When Cu2V in Immm, #71 is calculated with DFT (PBEsol), the ν (Hill average) is 0.370, the aggregate compressional wave velocity V_P is 5.552 km/s, the v_t (polycrystal) is 2.521 km/s and the Debye temperature from elastic constants is 371.5 K.